DFT results

With HSE06, we obtain for CuKCl2F [No. 140] a calculated minimum vertical gap between the valence and conduction bands of 3.26 eV.